Ga2ZnSrS5 (Cm, No. 8)
functional: r2SCAN meta-GGA
enthalpy of formation: -1.2 eV atom⁻¹

IrBa3O6 (R-3, No. 148)
functional: HSE06 hybrid DFT
enthalpy of formation: -2.0 eV atom⁻¹

Zn4As2Se (C2, No. 5)
functional: r²SCAN+rVV10
enthalpy of formation: -0.3 eV atom⁻¹

BaNaBO3 (C2/m, No. 12)
functional: r2SCAN meta-GGA
enthalpy of formation: -2.7 eV atom⁻¹

AlGaO2 (R-3m, No. 166)
functional: r2SCAN meta-GGA
enthalpy of formation: -2.4 eV atom⁻¹

RhCo2Si (P21/m, No. 11)
functional: r2SCAN meta-GGA
enthalpy of formation: -0.4 eV atom⁻¹

Al3Sn2F17 (P-1)
functional: r2SCAN meta-GGA
enthalpy of formation: -3.3 eV atom⁻¹

Cr5Mg2C3 (R-3m, No. 166)
functional: r2SCAN meta-GGA
enthalpy of formation: 0.1 eV atom⁻¹

BiAuO5S (Pbca, No. 61)
functional: r²SCAN+rVV10
enthalpy of formation: -1.2 eV atom⁻¹

Y4Ge (P-3m1, No. 164)
functional: r2SCAN meta-GGA
enthalpy of formation: -0.2 eV atom⁻¹

Co2Th (P4332, No. 212)
functional: r2SCAN meta-GGA
enthalpy of formation: 0.0 eV atom⁻¹

W2Y2O7 (Imma, No. 74)
functional: r²SCAN+U
enthalpy of formation: -2.9 eV atom⁻¹

ZnRhYSi (Pnma, No. 62), no spin
functional: r2SCAN meta-GGA
enthalpy of formation: -0.8 eV atom⁻¹

Sn2GeO4 (P21, No. 4)
functional: r²SCAN+rVV10
enthalpy of formation: -1.6 eV atom⁻¹

RuTaO5 (C2)
functional: r²SCAN+rVV10
enthalpy of formation: -2.1 eV atom⁻¹

SrCrTiO6 (P-1)
functional: r2SCAN meta-GGA
enthalpy of formation: -2.7 eV atom⁻¹